Calculated properties

Crystal & Symmetry & Theory & Remark & Energy of mixing from Hg2NCl and Hg2NI in the P63/mmc structure [meV/atom] \\
\hline
ordered Hg$_2$NI$_{0.25}$Cl$_{0.75}$ & P-3m1, trigonal & SOGGA & doubtful: the cell and its end members may not have kept one structure & 4.774 \\
Hg8N4I3Cl & P-3m1 & SOGGA & doubtful: the cell and its end members may not have kept one structure & 0.365 \\